First-principles data

PBEsol gives NiZnGa2 (P-3m1, No. 164) (at 2 GPa) a lowest optical phonon frequency at Γ (imaginary shown as negative) of 131.2 cm⁻¹.
LDA predicts that KTaO3 (Pm-3m) (-3.6% biaxial strain in the (001) plane) has a lowest optical phonon frequency at Γ (imaginary shown as negative) of -194.7 cm⁻¹, an average electronic part of the relative permittivity of 5.362, a directionally averaged long-wavelength refractive index of 2.316 and an optical birefringence (extraordinary minus ordinary) of 0.022. As measured, unstrained KTaO3 (Pm-3m) has an electronic permittivity of 4.592. As measured, unstrained KTaO3 (cubic perovskite, Pm-3m) has a refractive index of 2.24 (single crystal, paraelectric phase).
PET-OMat-S (machine-learned potential) gives GaIn2BSb4 (Pm) a lowest optical phonon frequency at Γ (imaginary shown as negative) of 17.69 cm⁻¹.
CHGNet 0.3.0 (machine-learned potential) predicts that HgZnSSe (R3m, No. 160) ((0001) in-plane biaxial strain of +2%) has a lowest optical phonon frequency at Γ (imaginary shown as negative) of 21.73 cm⁻¹.
r²SCAN gives InBSF4 (F-43m, No. 216) a lowest optical phonon frequency at Γ (imaginary shown as negative) of -86.60 cm⁻¹.
GFN1-xTB (tight binding) predicts that ordered Sn0.125Ge0.125Si0.75 (R3m, No. 160) (at 3 GPa) has a lowest optical phonon frequency at Γ (imaginary shown as negative) of 45.86 cm⁻¹.
PET-MAD-S 1.6 (machine-learned potential) gives LaCu2Si2 (I4/mmm, No. 139) a lowest optical phonon frequency at Γ (imaginary shown as negative) of 81.34 cm⁻¹.
CHGNet 0.3.0 (machine-learned potential) predicts that Ba (elemental barium) (P6_3/mmc, No. 194) has a lowest optical phonon frequency at Γ (imaginary shown as negative) of 21.78 cm⁻¹.
EAM (force field) predicts that PtAgCu2 (P4/mmm, No. 123) (remark: doubtful: it relaxed to a cell whose proportions differ from the given one's by over 8%) has a lowest optical phonon frequency at Γ (imaginary shown as negative) of -52.60 cm⁻¹.
SevenNet-0 (machine-learned potential) predicts that 2H-elemental silicon has a lowest optical phonon frequency at Γ (imaginary shown as negative) of 145.6 cm⁻¹.
LDA predicts that TiCo2Al (P4/mmm, No. 123) (uniaxial strain ε = -1.6% along [001]) has a lowest optical phonon frequency at Γ (imaginary shown as negative) of 203.2 cm⁻¹.
MACE-MPA-0 (machine-learned potential) gives NaLaTi2O6 (P4/mmm) a lowest optical phonon frequency at Γ (imaginary shown as negative) of -40.03 cm⁻¹.